crystal; symmetry; theory; remark; bulk-to-shear modulus ratio; longitudinal sound velocity [km/s]; shear-wave speed c_s [km/s]; average speed of sound [km/s]; Debye characteristic temperature [K]; minimum lattice thermal conductivity [W/mK]
Sr3Ru4Sn4; I-43m; DFT-r2SCAN; metallic, and in good metals electrons carry most of the heat; 2.30; 4.47; 2.35; 2.62; 270; 0.61
BaMnS2; Cmcm; r²SCAN+rVV10; -; 2.15; 4.42; 2.37; 2.64; 269; 0.60
Y3Ni6Si2; Im-3m; DFT-r2SCAN; metallic, and in good metals electrons carry most of the heat; 1.76; 5.80; 3.29; 3.66; 441; 1.1
V2(PO4)(P2O7); P-1; r²SCAN+U; -; 1.72; 7.03; 4.02; 4.47; 576; 1.6
Y3Cu4Ga2; C2/m; DFT-r2SCAN; metallic, and in good metals electrons carry most of the heat; 2.34; 4.54; 2.37; 2.65; 297; 0.73
Y5Ir2O12; C2/m; DFT-r2SCAN; -; 2.35; 6.17; 3.22; 3.60; 453; 1.3
AgBiO2; P21/m; r²SCAN+rVV10; -; 3.15; 3.01; 1.42; 1.60; 184; 0.49
BaNiIn3; I4mm; DFT-r2SCAN; metallic, and in good metals electrons carry most of the heat; 2.13; 3.54; 1.90; 2.13; 214; 0.47
Au2ZrAl; Fm-3m; DFT-r2SCAN; metallic, and in good metals electrons carry most of the heat; 7.45; 3.88; 1.31; 1.49; 169; 0.53
ScPdZnIn; F-43m; DFT-r2SCAN; metallic, and in good metals electrons carry most of the heat; 3.42; 4.38; 2.01; 2.26; 259; 0.69
KFeUS3; Cmcm; DFT-r2SCAN; metallic, and in good metals electrons carry most of the heat; 2.00; 3.25; 1.78; 1.99; 205; 0.45
antiperovskite Ca3PbO; -; DFT-r2SCAN; -; 1.15; 4.98; 3.16; 3.48; 366; 0.79